First-principles data

- Sr atom dissolved interstitially in amorphous Ta₂O₅, charge state q = +2, arithmetic mean over cells: DFT-r2SCAN (remark: a learned potential made the glass) Bader charge of Sr in the initial state of the migration 1.69 e, total spin moment at the initial state (IS) of the hop 0.0 Bohr magnetons, NN distance of Sr (initial state, IS, of the migration path) 2.45 Å, initial-state strain energy of the glass matrix for migration 1.27 eV